Simulation summary

formula & symmetry & case & method & remark & result \\
\hline
CuGe$_{2}$La$_{2}$Pd & No. 187 & - & DFT (LDA) & - & DOS near E$_{F}$ (about ±0.2 eV) 0.653 states/eV per atom \\
PdAuZn & Cm & -2.25% biaxial strain in the (001) plane & PET-OMat-S (machine-learned potential) & without LO-TO splitting & top zone-centre optical mode 190 cm^-1 \\
CaGePd$_{3}$ & No. 99 & - & DFT-PBEsol & - & ρλ perpendicular to the c-axis 22.15 10⁻¹⁶ Ω m²; (ρλ)_c 15.27 10⁻¹⁶ Ω m²; Hill-averaged Poisson ratio 0.336; longitudinal wave velocity of the polycrystalline aggregate 4.585 km/s; transverse acoustic velocity v$_{T}$ in polycrystalline form 2.280 km/s; Θ$_{D}$ (elastic) 289.9 K \\
BeCl$_{3}$Rb & No. 36 & +2.4% uniaxial strain parallel to [001] & r2SCAN+D3(BJ) & - & static dielectric constant ε$_{0}$ 5.3 \\
PtZn$_{2}$ & No. 164 & - & r2SCAN+SOC & - & DOS near E$_{F}$ (about ±0.2 eV) 0.368 states/eV per atom \\
HSeTl & No. 107 & in the CsHSe lattice & hybrid DFT (HSE06) & - & computed band gap 2.60 eV \\
CaCsP & No. 129 & +1% biaxial strain in (001), no Poisson relaxation & PET-OMat-S (machine-learned potential) & - & E$_{strain}$ 1.186 meV per atom; avg. in-plane stress (+ = tension) 0.514 GPa \\
hcp gold & - & +1% uniaxial strain parallel to [11$\bar{2}$0] & EAM (force field) & - & minimum optical phonon frequency ω$_{min}$ at the Γ point (imaginary modes negative) 49.72 cm^-1 \\
PtRuW$_{2}$ & No. 65 & - & DFT (r2SCAN) & - & λ$_{e}$-ph 0.400; 300 K electron mean free path 9.882 nm \\
BaCaPt2O6 & Amm2 & - & DFT (LDA) & - & electron effective mass m* 1.33 m0 \\
AuBa$_{2}$Cu & No. 194 & uniaxial [1$\bar{1}$00] strain of +1.5%, laterally clamped & DFT (r2SCAN) & - & computed band gap 0.00 eV \\
In$_{4}$RbSe$_{4}$Tl$_{3}$ & No. 8 & - & DFT-PBEsol & doubtful: the cell and its end members may not have kept one structure & ΔE$_{mix}$ vs. Cmcm RbInSe and Cmcm TlInSe -5.295 meV per atom \\
L12 Ni$_{3}$Pt & - & (001)-plane biaxial strain: +1.5% & DFT-PBEsol & without LO-TO splitting & top zone-centre optical mode 262 cm^-1 \\
C$_{3}$HfTi$_{2}$ & No. 164 & - & PET-MAD-S 1.6 (machine-learned potential) & without LO-TO splitting & top zone-centre optical mode 658 cm^-1 \\
ordered CdS$_{0.6}$Te$_{0.4}$ & No. 119 & -2.25% uniaxial strain parallel to [001] & optB88-vdW & - & mean atomic volume 29.4 Å³ per atom \\
As$_{2}$B$_{3}$InSb$_{2}$ & No. 160 & - & PET-OMAD-S (machine-learned potential) & - & G$_{VRH}$ 46.64 GPa; Hill-averaged Young's modulus 118.8 GPa; elastic stiffness c11 142.3 GPa; elastic stiffness c12 50.63 GPa; elastic stiffness c13 52.93 GPa; elastic stiffness c33 196.7 GPa \\
Bi$_{4}$S$_{7}$Sn & No. 164 & - & hybrid DFT (HSE06) & doubtful: it includes the strain energy of another functional's geometry & ΔH$_{f}$ -0.33 eV atom⁻¹ \\
HfInS$_{2}$ & No. 166 & - & r2SCAN+SOC & - & computed band gap 0.00 eV \\
Br$_{2}$KLi$_{4}$N & No. 166 & - & DFT (r2SCAN) & - & electron effective mass m* 0.40 m0 \\
Br$_{6}$MoNa$_{2}$ & No. 148 & - & rVV10 & - & elastic stiffness c13 10.71 GPa; elastic stiffness c33 27.57 GPa; elastic stiffness c44 8.13 GPa; largest single-site spin moment (m$_{max}$) 1.662 Bohr magnetons; Hill-averaged Poisson ratio 0.297 \\
AgCu$_{3}$V$_{6}$ & No. 38 & - & PET-OMat-S (machine-learned potential) & - & compression modulus 157 GPa \\
Cd2SSe & P63mc & - & PBE0 & - & computed band gap 2.32 eV \\
AlAsN$_{2}$Zr$_{4}$ & No. 187 & - & HISS & - & DOS near E$_{F}$ (about ±0.2 eV) 0.267 states/eV per atom \\
BaSe$_{2}$Te & No. 99 & (001)-plane biaxial strain: +2% & DFT (r2SCAN) & - & strain component in the direction normal to (001) -0.685 % \\
InAl2NAs2 & Cm & - & DFT-PBEsol & - & compression modulus 86 GPa \\
AlBN2 & R3m & -0.75% uniaxial strain along [0001] & hybrid DFT (HSE06) & - & computed minimum direct energy gap 5.248 eV \\
AlSc$_{3}$Zn$_{2}$ & No. 164 & - & hybrid DFT (HSE06) & - & mean atomic volume 19.0 Å³ per atom \\
Li$_{3}$O$_{4}$U & No. 139 & - & MACE-MPA-0 (machine-learned potential) & without LO-TO splitting & top zone-centre optical mode 537 cm^-1 \\
In$_{4}$NP$_{3}$ & No. 38 & - & r2SCAN+rVV10 & - & mean atomic volume 22.7 Å³ per atom \\
Pd$_{2}$SrZr & No. 123 & (001)-plane biaxial strain: -1% & rMS-RPBEl & - & mean atomic volume 22.2 Å³ per atom \\
HfSnO4 & Cmmm & at 9 GPa & DFT (r2SCAN) & - & computed minimum direct energy gap 3.357 eV \\
MnNi$_{4}$Pt & No. 65 & -0.75% uniaxial strain parallel to [100] & hybrid DFT (HSE06) & - & mean atomic volume 12.6 Å³ per atom \\